Computed values

Formula; System; Functional; Remark; log10(sr) at 300 °C, with sr the reactive sticking coefficient without blocking by the layer
the reaction Ni(CH2CHCH2)(Cp)* → Ni(CH2CCH2)(Cp)* + H* on Ni-terminated δ-Ni2Si(100) (axes b < a < c) precovered with 2.9 N(CH3)2 per nm²; 1.05 nm² cell; harmonic transition-state theory on r2SCAN+rVV10//rev-vdW-DF2; "the same calculation in rev-vdW-DF2 missed its lab check on clean surfaces' barriers; the layer rearranges into a higher form than its reference, and a lower one may exist; may be too fast, as any rise to the separated fragments isn't counted"; -0.4